{"compound": "the reaction TiCl4(g) + 2 Si3H8(g) → TiSi2(s) + 2 SiCl2(g) + 4 H2(g) + 2 SiH4(g)", "method": "r²SCAN+rVV10//rev-vdW-DF2", "remark": "this method missed its lab check, putting depositions too far uphill", "ΔE_el for the reaction [eV]": 2.81, "Δ_rG at 200 °C, p_i = 1 bar for every gas [eV]": -0.06, "Δ_rG at 300 °C, p_i = 1 bar for every gas [eV]": -0.60, "Δ_rG at 400 °C, p_i = 1 bar for every gas [eV]": -1.13}
{"compound": "the reaction Ru(acac)3(g) + 7/3 BH3(g) → Ru(s) + 7/3 BH2OC(CH3)(CHC(CH3)(O))(g) + 4/3 C2H4(g) + 2/3 CO2(g) + 5/6 H2(g)", "system": "acac: acetylacetonate", "method": "optB88-vdW//rev-vdW-DF2", "remark": "this method missed its lab check, putting depositions too far uphill", "ΔE_el for the reaction [eV]": -3.97, "Δ_rG at 200 °C, p_i = 1 bar for every gas [eV]": -5.25, "Δ_rG at 300 °C, p_i = 1 bar for every gas [eV]": -5.51, "Δ_rG at 400 °C, p_i = 1 bar for every gas [eV]": -5.77}
{"compound": "reaction Pt(acac)2(g) + 6/5 (CH3)2NNH2(g) → Pt(s) + 6/5 CH3NCH2(g) + 12/5 C2H2(g) + 6/5 HCN(g) + 4 CO(g) + 29/5 H2(g)", "system": "acac: acetylacetonate", "method": "RPBE//rev-vdW-DF2", "remark": "this method missed its lab check, putting depositions too far uphill", "ΔE_el for the reaction [eV]": 11.13, "Δ_rG at 200 °C, p_i = 1 bar for every gas [eV]": 0.53, "Δ_rG at 300 °C, p_i = 1 bar for every gas [eV]": -1.28, "Δ_rG at 400 °C, p_i = 1 bar for every gas [eV]": -3.10}
{"compound": "reaction ScCp2Cl(g) + 5/2 Si2Cl6(g) → ScSi(s) + 4 SiCl4(g) + 5 C2H2(g)", "method": "rev-vdW-DF2", "remark": "this method missed its lab check, putting depositions too far uphill", "ΔE_el for the reaction [eV]": 12.17, "Δ_rG at 200 °C, p_i = 1 bar for every gas [eV]": 7.65, "Δ_rG at 300 °C, p_i = 1 bar for every gas [eV]": 6.82, "Δ_rG at 400 °C, p_i = 1 bar for every gas [eV]": 5.99}
{"compound": "reaction Cu(acac)2(g) → Cu(s) + 3/2 Hacac(g) + 1/2 CH2CO(g) + 1/2 C2H2(g) + 1/2 CO(g)", "system": "Hacac: acetylacetone (enol), acac: acetylacetonate", "method": "optB88-vdW//rev-vdW-DF2", "remark": "this method missed its lab check, putting depositions too far uphill", "ΔE_el for the reaction [eV]": 1.74, "Δ_rG at 200 °C, p_i = 1 bar for every gas [eV]": -0.01, "Δ_rG at 300 °C, p_i = 1 bar for every gas [eV]": -0.33, "Δ_rG at 400 °C, p_i = 1 bar for every gas [eV]": -0.65}
{"compound": "reaction Ni(EtCp)2(g) + 39/5 H2(g) → Ni(s) + 28/5 C2H4(g) + 14/5 CH4(g)", "method": "RPBE//rev-vdW-DF2", "remark": "this method missed its lab check, putting depositions too far uphill", "ΔE_el for the reaction [eV]": -3.42, "Δ_rG at 200 °C, p_i = 1 bar for every gas [eV]": -3.18, "Δ_rG at 300 °C, p_i = 1 bar for every gas [eV]": -3.32, "Δ_rG at 400 °C, p_i = 1 bar for every gas [eV]": -3.44}
{"compound": "overall reaction WCl6(g) + 6 Zn(C2H5)2(g) → W(s) + 6 Zn(C2H5)Cl(g) + 6 C2H4(g) + 3 H2(g)", "method": "RPBE//rev-vdW-DF2", "remark": "this method missed its lab check, putting depositions too far uphill", "ΔE_el for the reaction [eV]": -0.46, "Δ_rG at 200 °C, p_i = 1 bar for every gas [eV]": -6.71, "Δ_rG at 300 °C, p_i = 1 bar for every gas [eV]": -7.83, "Δ_rG at 400 °C, p_i = 1 bar for every gas [eV]": -8.94}
{"compound": "reaction Ir(hfac)(CO)2(g) + 1/2 SiH4(g) → Ir(s) + 1/2 SiH3OC(CF3)(CHC(CF3)(O))(g) + 1/2 Hhfac(g) + 2 CO(g)", "system": "Hhfac: hexafluoroacetylacetone (enol), hfac: hexafluoroacetylacetonate", "method": "r²SCAN+rVV10//rev-vdW-DF2", "remark": "this method missed its lab check, putting depositions too far uphill", "ΔE_el for the reaction [eV]": 1.05, "Δ_rG at 200 °C, p_i = 1 bar for every gas [eV]": -0.17, "Δ_rG at 300 °C, p_i = 1 bar for every gas [eV]": -0.41, "Δ_rG at 400 °C, p_i = 1 bar for every gas [eV]": -0.64}